With LDA, we obtain for tetragonal (P42/nmc) ZrO2 with Sc on 12.5% of the cation sites and compensating vacancies on 3.12% of the O sites (clamped to the polar phase's (111) plane at -2% biaxial strain, in its own lowest orientation, one quasi-random Zr28Sc4O62 cell) (remark: the same calculation in r2SCAN+rVV10 missed its lab check) an energy relative to the antipolar Pbca film of -51.6 meV per formula unit.